Calculated properties

- Si(110) slab with every first-layer Si singly terminated by H, surface Si atom (bonded to 3 Si, and to O and Ru of the adsorbate; 2.0 Å below the adsorbate-free surface's top heavy atom) beside reacted RuO4 (split into HO3Ru (with H from the slab, on Si) and O (on Si)), adsorbed at an areal density of 0.80/nm²: HSE06 ΔSCF on r²SCAN+rVV10 geometries (remark: its lab check passed, but had no case like this; other products may be lower) Si 2p3/2 binding energy (referenced to the vacuum level of the adsorbate-free surface, calibrated to one measured line) 104.66 eV, ΔBE(Si 2p3/2) vs. the substrate peak 0.70 eV
- a-SiO₂ with F coverage of 4.1 nm⁻², surface Si atom (bonded to 3 O, and to C of the adsorbate; 3.3 Å below the adsorbate-free surface's top heavy atom) beside reacted CF2 (inserted into a surface Si-O bond), adsorbed at an areal density of 0.69/nm²: HSE06 ΔSCF on r²SCAN+rVV10 geometries (remark: its lab check passed, but had no case like this; one small patch, and a learned potential made the glass; the surface is metastable, as it has a lower form; other products may be lower) Si 2p3/2 binding energy (referenced to the vacuum level of the adsorbate-free surface, calibrated to one measured line) 109.05 eV, ΔBE(Si 2p3/2) vs. the substrate peak -0.52 eV
- Cl-terminated Si₀.₅Ge₀.₅(100)-(2×1) (one Cl per dimer atom), surface Si atom (bonded to Si and 2 Ge, and to N of the adsorbate; 1.9 Å below the adsorbate-free surface's top heavy atom) beside reacted Hf(NMe2)4 (turned into C8H24ClHfN4 (with Cl from the slab, on Si)), adsorbed at an areal density of 0.82/nm²: PBEsol ΔSCF on r²SCAN+rVV10 geometries (remark: its lab check passed, but had no case like this; one random arrangement of the alloy; other products may be lower; less sure, as electrons probably drifted into a level that the hole pulls down) Si 2p3/2 binding energy (referenced to the vacuum level of the adsorbate-free surface, calibrated to one measured line) 105.97 eV, ΔBE(Si 2p3/2) vs. the substrate peak 0.61 eV
- bare β-Si3N4(0001), surface Si atom (bonded to 4 N; 0.2 Å below the adsorbate-free surface's top heavy atom) beside reacted SF6 (split into F2S (on N) and 4 × F (on Si)), coverage 0.67 per nm²: HSE06 ΔSCF on r²SCAN+rVV10 geometries (remark: its lab check passed, but had no case like this; the surface is metastable, as it has a lower form; other products may be lower) Si 2p3/2 binding energy (referenced to the vacuum level of the adsorbate-free surface, calibrated to one measured line) 107.05 eV, ΔBE(Si 2p3/2) vs. the substrate peak 0.24 eV